Computed values

RPBE run on atomic H adsorbed on bare WC(0001), ending in W, coverage of 1.14 nm⁻² finished: d_min(H_ads-W_surf) = 1.99 Å